Compound & Space group & Case & Theory & Depth of Ce³⁺'s 5d level below the conduction band [eV] \\
\hline
La12OCl34 & Pm & site: La5 & r2SCAN+U, at the excited state's structure & 1.00 \\
Gd3LuMgSi3O13 & P63 & - & r2SCAN+U, at the excited state's structure & 0.68 \\
Gd4Si3O12 & R3 & - & r2SCAN+U, at the excited state's structure & 0.70 \\
SrCa2AlO4F & I4/mcm & - & PBEsol, at the excited state's structure & 1.19 \\